Calculated properties

Si (001) (2×1 phase, H-capped elsewhere), band of the rock of AsH2 bonded to Ge (one mode per cell) at the reacting site after the step AsH3(g) → AsH2* + H* (at the two atoms of one dimer (bare Ge and bare Ge)), 2.4 nm² cell
functional: r2SCAN+rVV10
remark: not checked against measurements; this method's intensities are noisy on Si and Ge, and weak ones by twofold or more; the product may have lower forms
infrared intensity I_⊥ (per cell, field perpendicular to the surface plane): 0.4 km/mol